Sn impurity in Cu at 425 °C and +0.7 GPa
functional: LDA
remark: positive pressure is hydrostatic tension
binding energy between a solute atom and a vacancy: 0.452 eV
impurity–vacancy exchange barrier: 0.416 eV
activation energy of diffusion of the solute: 1.76 eV
log10 of the solute diffusion coefficient in cm²/s: -14.70